Calculated properties

[PBE+D3(BJ)] Bi3SbSe2Te4 [Cm], Sn_Bi defect (site 3 of 3), on 1 of 9 sublattice sites: lattice constant a = 7.388 Å, lattice constant b = 4.261 Å, lattice constant c = 19.84 Å, mean distance from the doped site to its 6 nearest neighbours = 3.087 Å, change in volume per atom = -0.743 %
[DFT-PBE] Al2CS [R3m], As_C defect, -2% biaxial strain in the (0001) plane (indexed on the ordered cell), 1 in 7: lattice constant a = 3.386 Å, lattice constant c = 18.62 Å, mean distance from the doped site to its 4 nearest neighbours = 2.361 Å, change in volume per atom = 1.257 %